Computed values

GdCo3ZnB in P6/mmm by DFT (r2SCAN) -> E_f -0.27 eV/atom
MgPd2Si in No. 225 by DFT (r2SCAN) -> E_f -0.60 eV/atom
Li2CdSnSe4 in No. 31 by r2SCAN+rVV10 -> E_f -0.91 eV/atom
YSb3Te6 in No. 160 by optB86b-vdW -> E_f -0.44 eV/atom
Hf4CN in No. 65 by r2SCAN+rVV10 -> E_f -1.07 eV/atom
Ca2PdH4 in No. 139 by HSEsol -> E_f -0.67 eV/atom
Pr2Tc in Pnma, no spin by DFT (r2SCAN) -> E_f 0.22 eV/atom
TlBiP2Se6 in No. 14 by r2SCAN+rVV10 -> E_f -0.30 eV/atom
BaTe3O8 in No. 15 by hybrid DFT (HSE06) -> E_f -1.37 eV/atom
calcium ferrite-type CaAl2O4 in No. 62 by hybrid DFT (HSE06) -> E_f -3.12 eV/atom [measured: CaAl2O4 (P21/c): formation enthalpy -556.18 kcal/mol (298 K)]
Sr2AlNbO6 in No. 225 by r2SCANh -> E_f -3.31 eV/atom
LiPdSn in No. 129 by r2SCAN+rVV10 -> E_f -0.46 eV/atom
Cd2BeTe3 in Cc by r2SCAN+rVV10 -> E_f -0.48 eV/atom
CuV2(PO4)3 in No. 5 by r2SCAN+U -> E_f -2.32 eV/atom
HfTi3N in No. 31 by DFT (r2SCAN) -> E_f -0.85 eV/atom
ZrCu4Si3 in P4/mmm by DFT (r2SCAN) -> E_f -0.30 eV/atom
GaAl2P3 in Cc by r2SCANh -> E_f -0.69 eV/atom
Ho2AlS in No. 63 by r2SCAN+rVV10 -> E_f -1.40 eV/atom
Sn2Te2Se in No. 166 by r2SCAN+rVV10 -> E_f -0.30 eV/atom
Sc2AsSe in No. 12 by DFT (r2SCAN) -> E_f -1.76 eV/atom
NaMnVO4 in No. 62 by r2SCAN+U -> E_f -2.33 eV/atom
Ag2GaAlO4 in P-3m1 by DFT (r2SCAN) -> E_f -1.79 eV/atom
Ba4Nb25O40 in No. 10 by DFT-PBEsol -> E_f -2.55 eV/atom
Nd2Zn6Ge3 in P-62m by DFT (r2SCAN) -> E_f -0.48 eV/atom